First-principles data

ωB97M-V/C-PCM//B3LYP-D4 gives the scission of the Si-N bond of Si(NH2)(OH)2-N(SiH3)2 (a Si3N4 model cluster) by H2PO4⁻ in aqueous solution (3 further explicit waters, etchant at 1 mol/L, associative path) (remark: this method missed its lab check) a Gibbs energy of the reactant complex relative to the separated reactants (25 °C) of 10.4 kJ/mol, a Gibbs energy of the first transition state relative to the separated reactants (Si-O forms, 25 °C) of 35.9 kJ/mol, a Gibbs energy of the first intermediate relative to the separated reactants (adduct, 25 °C) of -10.7 kJ/mol, a Gibbs energy of the second transition state relative to the separated reactants (H transfer, 25 °C) of 25.4 kJ/mol, a Gibbs energy of the second intermediate relative to the separated reactants (adduct, 25 °C) of 28.1 kJ/mol and a Gibbs energy of the third transition state relative to the separated reactants (Si-N breaks, 25 °C) of 32.1 kJ/mol.
LAK on r²SCAN geometries gives an In atom (bonded to 5 O; to 6 O without the defect; 2.30 Å from the defect) at an O vacancy holding one H (charge -1; as H on metal; the missing O was bonded to 2 In and 1 Ga; nearest metals Ga at 1.9 Å, In at 2.3 Å, In at 2.3 Å, In at 3.3 Å and In at 3.5 Å) in In-Ga-Zn oxide (amorphous, 3:2:1 metal atomic ratio) (remark: such values missed their lab check, which had only other elements; a learned potential made the glass; it may ionize in a larger cell; metals trap two of the electrons, and in HSE06 such forms are almost never as stable as charge +1) a quadrupole coupling C_Q of ¹¹⁵In of 287 MHz.
transition-state theory on HSE06-D3(BJ)//r²SCAN+rVV10 gives the reaction CBr4(g) → CBr3* + Br* (dissociative adsorption; CBr3 goes to the P atom and Br to the In atom) at two top atoms that face each other across a trough (bare In and bare P) on clean InP (110) (1.47 nm² cell) (remark: r2SCAN+rVV10 missed its lab check on barriers; this method's largest rise lies between other states) a log10 of the rate of crossing the barrier in s⁻¹ (from the gas at 1 Torr, per free site, 400 °C) of 3.8, a log10 of the rate of crossing the barrier in s⁻¹ (from the gas at 1 Torr, per free site, 550 °C) of 3.6, a log10 of the rate of crossing the barrier in s⁻¹ (from the gas at 1 Torr, per free site, 700 °C) of 3.5, a log10 of the rate constant of crossing the barrier in s⁻¹ (from the adsorbed state, 400 °C) of 9.3, a log10 of the rate constant of crossing the barrier in s⁻¹ (from the adsorbed state, 550 °C) of 10.1 and a log10 of the rate constant of crossing the barrier in s⁻¹ (from the adsorbed state, 700 °C) of 10.7.
LAK with a full core hole on r²SCAN geometries gives an O atom (neighbours Zn at 2.02 Å (which has 4 O), Zn at 2.04 Å (4 O), In at 2.09 Å (5 O), In at 2.16 Å (6 O)) in amorphous In-Zn-O with In:Zn = 1:2 (defect-free, quenched sample 1, 1 eV broadening, energy scale calibrated to ZnO's measured peak) (remark: such values missed their lab check; a learned potential made the glass) an onset of the O K-edge absorption (where the cross-section reaches 0.25 Mb) of 532.14 eV, a centroid of the O K-edge absorption (over 528 to 548 eV) of 538.45 eV, a peak energy of the O K-edge absorption (1st of 3 peaks) of 534.0 eV, a peak energy of the O K-edge absorption (2nd of 3 peaks) of 537.2 eV and a peak energy of the O K-edge absorption (3rd of 3 peaks) of 545.8 eV.
r²SCAN+rVV10 predicts that a t-Hf0.5Zr0.5O2 (101) slab in vacuum (P42/nmc, 5 cation layers) (indexed on a 3.6 × 3.6 × 5.2 Å cell, Hf and Zr in alternate planes, with 1 × (3 O replaced by 2 N) on each face per 45 Å² cell) (remark: not checked against measurements; the bare film is only metastable; it may have no barrier to the lower form; only metastable) has an energy change from the bare film (per 3 O replaced by 2 N, taking up NH3 and giving off H2O, negative if favorable) of 5.125 eV and a change in ionisation energy from the bare film (from the bulk band edge, mean of both faces) of -0.36 eV.
r²SCAN+rVV10 gives the reaction O(surface) + F2(g) → 2 F(surface) + 1/2 O2(g) on fluorinated monoclinic ZrO2(001), with 7.5 bridging F per nm², after replacing 3.7 O per nm² by 2 F each (1.07 nm² cell) (remark: not checked against measurements) a mean reaction energy (from zero up to this coverage) of -4.89 eV.
optB88-vdW//rev-vdW-DF2 predicts that the reaction CH3C(CH2)C(CH3)CH3* → dmbd* + H* on Al/Ru-terminated RuAl(110) (dmbd: 2,3-dimethylbutadiene) (remark: not checked against measurements) has a reaction energy (each species adsorbed separately) of -0.47 eV.
TASK on r²SCAN geometries predicts that Sn-doped AlN (P63mc, 1.39% of Al sites substituted, 6.7×10²⁰ cm⁻³) (periodic array of neutral dopants, at the undoped r2SCAN lattice, no spin-orbit coupling) (remark: not checked against measurements) has a mean energy of the minority-spin Sn p level in the conduction band (above the valence band edge) of 6.58 eV, a bottom of the minority-spin Sn p level in the conduction band (above the valence band edge) of 6.42 eV, a top of the minority-spin Sn p level in the conduction band (above the valence band edge) of 6.65 eV, a filling of the minority-spin Sn p level in the conduction band of 0.0 % and a share on Sn of the minority-spin Sn p level in the conduction band of 30 %.
HSE06 predicts that interstitial vanadium (V, which isn't a vacancy) in diamond-cubic Ge [Fd-3m] (at the measured lattice, charge +2, spin 3/2, about Td symmetry, nucleus: V with 10 Ge at 2.58 to 2.86 Å, part of the defect and with the most spin) (remark: transition-metal guests' couplings missed their lab check; the orbital term is left out, and may be large) has an isotropic ⁵¹V hyperfine coupling a of -74.8 MHz and an axial ⁵¹V hyperfine coupling b (A∥ = a + 2b) of 0.00 MHz.
RPBE//rev-vdW-DF2 gives NH2NH adsorbed on Ru(10-15) precovered with 1.2 dmbd per nm² (1.69 nm² cell, dmbd: 2,3-dimethylbutadiene) (remark: the same calculation in rev-vdW-DF2 missed its lab check on clean surfaces; the clean surface was searched harder than the layer; the clean surface's cell may differ in width) a change in adsorption energy from the clean surface (positive if weaker) of 0.23 eV.
HSE06 gives a Si dangling bond (backed by three N) with added F near the interface of Si3N4 on the polar faces of Al0.25Ga0.75N (5.1 Å into the amorphous Si3N4 from interface 2, the N face, (000-1), of Al0.25Ga0.75N against Si3N4) (remark: one site in one model; the site was built around H, so may be tight; a lower structure may be missing; not checked against measurements) a passivation reaction energy (negative if exothermic) exchanging atoms with F2 molecules (Fermi level at mid-gap of Al0.25Ga0.75N) of -5.71 eV and a passivation reaction energy (negative if exothermic) from HF, releasing 1/2 H2 (Fermi level at mid-gap of Al0.25Ga0.75N) of -2.81 eV.
optB88-vdW//rev-vdW-DF2 gives SiCl2I2* → SiCl2I* + I* on the Si-terminated Mo5Si3(110) surface (remark: the same calculation in rev-vdW-DF2 missed its lab check; DFT didn't follow the whole path) an activation barrier from the adsorbed reactant of 0.12 eV and an energy of the transition state relative to the gas-phase reactant of -0.71 eV.
rev-vdW-DF2//r²SCAN+rVV10 gives the ligand transfer F* + BCl3 → Cl* + BFCl2, which hands Cl to a top La atom (originally bonded to 9 F; already with 2 Cl in place of as many F) on (0001) LaF3 surface (1.33 nm² cell) (remark: not checked against measurements; other bonds change too) an adsorption energy before reaction (negative if bound) of -1.00 eV, a reaction energy (from the separated reactants to the separated products) of -0.62 eV, a reaction energy (from the separated reactants to the adsorbed products, before desorption) of -0.96 eV and a desorption energy of the gaseous product of 0.34 eV.
LAK on r²SCAN geometries gives an O atom (bonded to 3 Ga; 3.16 Å from the defect) at interstitial H (charge -1; as H on metal; nearest metals Ga at 1.7 Å, Zn at 1.8 Å, Ga at 2.8 Å, Ga at 3.0 Å and Ga at 3.1 Å) in amorphous In-Ga-Zn oxide (In:Ga:Zn = 1:4:1) (remark: such values missed their lab check; a learned potential made the glass; usually not the lowest form at this charge) a quadrupole coupling C_Q of ¹⁷O of 5.26 MHz.
r²SCAN with HSE06 band edges gives Pd on the B site in Al7BN8 [Cm] (an ordered alloy) a zero phonon line (electron capture at charge 0) of 2.92 eV, a relaxation energy (electron capture at charge 0) of 0.57 eV, a mean phonon energy (electron capture at charge 0) of 82 meV, a lower bound on the Huang Rhys factor (electron capture at charge 0) of 7.0, a classical barrier to nonradiative capture (electron capture at charge 0) of 2.40 eV and an emission width at 300 K (electron capture at charge 0) of 0.53 eV.
DD-PBE0 on HSE06 geometries predicts that the W interstitial in α-alumina [R-3c] (charge +2, spin 1, about S6 symmetry, nucleus: Al with 6 O at 1.82 to 2.00 Å, 3.71 Å from the atom with the most spin, mean of 6 alike) has a quadrupole coupling eQVzz/h of ²⁷Al of -3.17 MHz and a net spin on the atom (in its Voronoi cell) of 0.003 electrons.
r2SCAN predicts that an O atom (bonded to 4 Ga; 3.13 Å from the defect) at an O vacancy holding two H (charge +2; as one H on metal and a hydroxyl; the missing O was bonded to 3 Ga; nearest metals Ga at 1.9 Å, Ga at 1.9 Å, Ga at 3.1 Å, Ga at 3.8 Å and Ga at 3.9 Å) in amorphous In-Ga-O with In:Ga = 1:5 (remark: not checked against measurements; a learned potential made the glass; without the cell's charged background, about 0.2 eV higher per unit of positive charge; with the core hole its sign may differ) has an initial-state O 1s binding-energy shift (relative to its element's mean in the defect-free film) of 0.33 eV and an initial-state O 1s binding-energy shift (relative to the same atom without the defect) of 0.39 eV.
RPBE on r²SCAN geometries predicts that vacancy-assisted Al migration in Mo3Si (trimolybdenum silicide) [Pm-3n] (on Mo's site, paired with a vacancy of Mo) (remark: not checked against measurements; an upper bound; activation energies built on it missed their lab check) has a migration barrier (in all three dimensions) of 2.24 eV and a top of the highest hop in which the guest moves (above the lowest guest-vacancy pair) of 1.36 eV.
rev-vdW-DF2//r²SCAN+rVV10 predicts that the reaction Hf* + 4 F* + 2 SiH4(g) → Hf vacancy + HfH2F2(g) + 2 SiH3F(g) at a top Hf atom (originally bonded to 6 F) on (-111) HfF4 surface (1.78 nm² cell) (remark: r2SCAN+rVV10 missed its lab check on which materials etch) has an overall reaction energy per atom removed of 4.52 eV.
r²SCAN on HSE06 geometries gives a complex of a vacancy on the Mg sublattice and Na on the Mg site in rock salt magnesium oxide (charge 0, spin 3/2, about Cs symmetry, nucleus: O with 6 Mg at 2.07 to 2.14 Å, 2.8 Å from the atom with the most spin) (remark: in a test radical the isotropic part was over 25% off the all-electron value) an isotropic ¹⁷O hyperfine coupling a of -3.23 MHz and an axial ¹⁷O hyperfine coupling b (A∥ = a + 2b) of -3.93 MHz.
rev-vdW-DF2 predicts that an antiparallel bilayer of GaSe-type AlSe on GaSe in AbbA CbbC stacking (sites lettered from the bottom, anions in capitals, strained to a common lattice) (remark: not checked against measurements; sensitive to the choice of valence shells) has an energy relative to AbbA BaaB stacking of -1.22 meV per unit cell and an interlayer spacing between the facing atomic planes of 3.224 Å.
r²SCAN-D4/SMD//B3LYP-D4 predicts that the breaking of the Si-O bond in a cluster model of SiO2, Si(OSiH3)(OH)2-OSiH3, on reaction with HF2⁻ in the aqueous phase (no further explicit waters, etchant at 1 mol/L, associative path) (remark: this method missed its lab check; with so few waters the barrier may be far off) has a Gibbs energy barrier at 25 °C (largest rise from the reactants or any minimum reached first) of 38.4 kJ/mol and a log10 of the Eyring rate per bond in s⁻¹ (25 °C, 1 mol/L of etchant) of 6.1.
HSE06 predicts that a complex of Ta on the Hf site and N on the O site in baddeleyite-type hafnium oxide (on the O site with 4 Hf neighbours at a mean 2.20 Å, net spin 0 μB at charge 0 and 1 μB at charge -1) (remark: such energies were too low in their lab check) has a vertical photoionization energy (electron release from charge -1) of 1.52 eV.
HSE06 gives As on the Si site in β-silicon nitride (charge -3, As relaxed off the site, like an interstitial beside a vacancy) a distance from As to N (the 3rd nearest N among the neighbors of As and of its starting site) of 2.87 Å, a stretching force constant between As and N (the 3rd nearest N among the neighbors of As and of its starting site) of 2.0 eV/Å², a distance from As to N (the 4th nearest N among the neighbors of As and of its starting site) of 3.71 Å and a stretching force constant between As and N (the 4th nearest N among the neighbors of As and of its starting site) of -0.4 eV/Å².
r2SCAN gives a single interstitial Ti atom in a-Al2O3 (charge +2, mean over cells' lowest sites) (remark: a learned potential made the glass) a Bader charge of Ti of 1.56 e and a net spin moment of 2 μB.
optB88-vdW//rev-vdW-DF2 gives the reaction HfCp2Cl2(g) + SiH3N(CH3)2(g) → HfSi(s) + 2 CpH(g) + CH3NCH2(g) + 2 HCl(g) (remark: this method missed its lab check, putting depositions too far uphill) an electronic reaction energy of 5.28 eV, a reaction free energy with each gas at 1 bar (200 °C) of 3.03 eV, a reaction free energy with each gas at 1 bar (300 °C) of 2.60 eV and a reaction free energy with each gas at 1 bar (400 °C) of 2.17 eV.
HSE06 on r²SCAN geometries gives an O atom (bonded to 3 In; 3.10 Å from the defect) at two interstitial H from a split H2 (charge 0; as one H on metal and a hydroxyl; the metals nearest to either H are In at 1.8 Å, Zn at 2.3 Å, In at 2.6 Å, In at 2.8 Å and In at 3.2 Å) in amorphous In-Zn oxide (In:Zn = 5:1) (remark: such values missed their lab check; a learned potential made the glass) a quadrupole coupling C_Q of ¹⁷O of 5.50 MHz.
r2SCAN predicts that a complex of O on the P site and N on the P site in cubic gallium phosphide (charge -1, C1 symmetry) (remark: the cell may be too small) has a mean distance from O to 2 Ga neighbours (for the defect's O, 64-site cell, one k-point) of 1.938 Å, a mean distance from N to 4 Ga neighbours (for the defect's N, 64-site cell, one k-point) of 2.051 Å and a net spin moment of 0 μB.
RPBE gives a single Al adatom at an A step (with a square microfacet) of Rh(111) (remark: the same calculation in r2SCAN+rVV10 missed its lab check on barriers) a hopping barrier on the upper terrace of 0.183 eV, a hopping barrier along the step's foot of 0.576 eV, a barrier for descending the step by a hop, from its upper edge of 0.419 eV, a Ehrlich-Schwoebel barrier by a hop (descent saddle less terrace saddle) of 0.355 eV, a barrier for descending the step by exchange, from its upper edge of 0.343 eV and a Ehrlich-Schwoebel barrier by exchange (descent saddle less terrace saddle) of 0.279 eV.
r²SCAN with a full core hole gives an O atom (of a hydroxyl; neighbours Ga at 1.91 Å (which has 4 O), Ga at 1.94 Å (5 O); H at 0.970 Å; 0.97 Å from the defect) at interstitial H (charge +1; as a hydroxyl; nearest metals Ga at 2.4 Å, Ga at 2.5 Å, Ga at 2.9 Å, Ga at 3.0 Å and Ga at 3.0 Å) in amorphous Ga-Zn oxide (Ga:Zn = 5:1) (1 eV broadening, energy scale calibrated to ZnO's measured peak) (remark: such values missed their lab check; a learned potential made the glass) an onset of the O K-edge absorption (where the cross-section reaches 0.25 Mb) of 534.25 eV, a centroid of the O K-edge absorption (over 528 to 548 eV) of 539.88 eV, a peak energy of the O K-edge absorption (1st of 2 peaks) of 536.4 eV and a peak energy of the O K-edge absorption (2nd of 2 peaks) of 543.9 eV.
HSE06-D3(BJ)//r²SCAN+rVV10 gives the reaction Al(CH3)3(g) → Al(CH3)2* + CH3* (dissociative adsorption; Al(CH3)2 goes to the N atom and CH3 to the In atom) at two top atoms that face each other across a trough (bare In and bare N) on clean InN (10-10) (1.61 nm² cell) (remark: not checked against measurements) an adsorption energy before reaction (negative if bound) of -2.66 eV and a reaction energy (from the separated reactants to the product) of -2.68 eV.
r²SCAN ΔSCF predicts that a Zn atom (neighbours O at 1.90, 1.91, 1.98 and 2.06 Å; nearest metal Ga at 2.87 Å; 2.47 Å from the defect) at an O vacancy (charge +2; the missing O was bonded to 1 In and 3 Zn; nearest metals Zn at 2.0 Å, Zn at 2.0 Å, In at 2.4 Å, Zn at 2.5 Å and Zn at 2.9 Å) in In-Ga-Zn oxide (amorphous, 1:3:6 metal atomic ratio) (remark: not checked against measurements; a learned potential made the glass; without the cell's charged background, about 0.2 eV higher per unit of positive charge) has a core-level Zn 2p binding-energy shift (relative to its element's mean in the defect-free film) of 0.29 eV.